DFT results

reaction Rh(EtCp)(cod)* → Rh(EtCp)* + cod* on Rh(211), cod: 1,5-cyclooctadiene | RPBE//rev-vdW-DF2 (remark: the barrier may be far too high, as the path may not begin at the reactant's lowest pose; DFT didn't follow the whole path) | apparent activation energy relative to the gas-phase reactant: 0.70 eV
reaction Mo(N(CH3)2)4* → Mo(N(CH3)2)3* + N(CH3)2* on Mo(321) precovered with 3.0 N(CH3)2 per nm², surface cell area 1.67 nm² | RPBE//rev-vdW-DF2 | apparent activation energy relative to the gas-phase reactant: 3.24 eV
reaction Ru(Me-amd)2(CO)2* → Ru(Me-amd)2(CO)* + CO* on Ru(10-15) precovered with 10.6 B per nm², 1.69 nm² cell, Me-amd: N,N'-dimethylacetamidinate | optB88-vdW//rev-vdW-DF2 (remark: the same calculation in rev-vdW-DF2 missed its lab check on clean surfaces' barriers; the barrier may be far too high, as the path may not begin at the reactant's lowest pose; the saddle has no imaginary mode on a rigid slab; the surface itself rearranges; the search may have missed a lower arrangement of the layer) | apparent activation energy relative to the gas-phase reactant: -2.92 eV
CH3CH2OH(ad) → CH3CH2O(ad) + H(ad) on EtCp/Ir(111) (EtCp precoverage 1.9 × 10¹⁴ cm⁻²), surface cell area 1.61 nm² | optB88-vdW//rev-vdW-DF2 (remark: the same calculation in rev-vdW-DF2 missed its lab check on clean surfaces' barriers; any barrier to entering the layer is left out) | apparent activation energy relative to the gas-phase reactant: -0.05 eV